- amorphous indium gallium zinc oxide with an atomic ratio of In:Ga:Zn = 1:1:2, hydroxyl's O at interstitial H (charge +1): LAK with a full core hole on r2SCAN geometries (remark: such values missed their lab check; a learned potential made the glass; some sites include a lasting rearrangement of the glass) onset of the O K-edge absorption (where the cross-section reaches 0.25 Mb, with 1 eV broadening, calibrated to ZnO's measured peak, mean over the 3 sites where it's bonded to 1 In and 2 Zn) 533.57 eV, centroid of the O K-edge absorption (over 528 to 548 eV, with 1 eV broadening, calibrated to ZnO's measured peak, mean over 16 sites) 539.29 eV, centroid of the O K-edge absorption (over 528 to 548 eV, with 1 eV broadening, calibrated to ZnO's measured peak, lowest of 16 sites) 539.02 eV, centroid of the O K-edge absorption (over 528 to 548 eV, with 1 eV broadening, calibrated to ZnO's measured peak, highest of 16 sites) 539.69 eV, scatter (1σ) of the centroid of the O K-edge absorption (over 16 sites) 0.21 eV, centroid of the O K-edge absorption (over 528 to 548 eV, with 1 eV broadening, calibrated to ZnO's measured peak, mean over the 3 sites where it's bonded to 1 Ga and 1 Zn) 539.34 eV